* bare Ti(0001), surface Ti atom (bonded to 2 H and 9 Ti, and to 2 C and Si of the adsorbate; 0.5 Å above the adsorbate-free surface's top heavy atom) beside reacted SiMe3Cl (split into C3H7Si (on Ti), 2 × H (on Ti) and Cl (on Ti)), coverage 0.84 per nm²: r²SCAN+rVV10 (remark: other products may be lower) shortest bond length Ti-H 1.96 Å, longest bond length Ti-H 1.97 Å, shortest bond length Ti-Ti 2.78 Å, longest bond length Ti-Ti 3.15 Å, shortest bond length Ti-C (to the adsorbate) 2.29 Å, longest bond length Ti-C (to the adsorbate) 2.31 Å